Calculated properties

Task: estimate the HSE result for SrPbHf2O6 in Imm2.
Answer: energy of formation -3.11 eV/atom

Task: estimate the mBEEF result for the Mn-Ag-Al compound Mn₂Ag₃Al in P4mm, #99 (remark: doubtful: it includes the strain energy of another functional's geometry).
Answer: energy of formation -0.03 eV/atom